Calculated properties

At the DFT-PBEsol level, Ti$_{3}$Fe$_{2}$Pd (space group P4/mmm) shows a compression modulus of 193 GPa.